Calculated properties

InGaAl3P5 (R3m) by r2SCAN → volume 21 Å³/atom